DFT results

With r2SCAN meta-GGA, we obtain for Pt₈Al₂Si (No. 12) a bulk modulus of 210 GPa.
Calculations on RbKTiO₃ (No. 11) with r2SCAN meta-GGA yield an energy above hull of 0.0 meV/atom, a cohesive energy of 5.11 eV/atom and a density of 3.67 g/cm³.
With r2SCAN meta-GGA, we obtain for MgRhP (No. 62) an elastic constant (C44) of 65.4 GPa, an elastic constant (C55) of 67.6 GPa and an elastic constant (C66) of 47.4 GPa.
Calculations on Cs₃ScU₂Se₆ (No. 12) with r²SCAN+rVV10 yield a nearest neighbours (Sc–Se) of 2.78 Å, a nearest neighbours (U–Se) of 2.95 Å and a nearest neighbours (Cs–Se) of 3.53 Å.